## O vacancy with 2 of its neighboring O swapped for 2 N, near the a-Al2O3/a-InGaZn4O7 interface, in the amorphous Al2O3, 0.2 Å away from interface 1
HISS results
remark: one site in one model; shallow levels aren't counted; includes a wider rearrangement of the stack
equilibrium charge state for E_F = E_VBM of a-InGaZn4O7: 4 e
q(E_F = E_CBM), a-InGaZn4O7: 0.00 e